{"compound": "rutile TiO2 with 1 Mg for Ti and 1 W for Ti in 8 formula units", "system": "lowest arrangement found, stress-free, space group P1, the ideal rutile cell's axes a ≤ b", "method": "PBEsol on r²SCAN+rVV10 geometries", "remark": "not checked against measurements", "average Born effective charge of Ti along the a axis [e]": 5.90, "average Z*bb(Ti) [e]": 5.88, "mean Born effective charge Z*cc of Ti [e]": 6.78, "average Born effective charge of W along the a axis [e]": 8.38, "average Z*bb(W) [e]": 8.58, "mean Born effective charge Z*cc of W [e]": 7.54}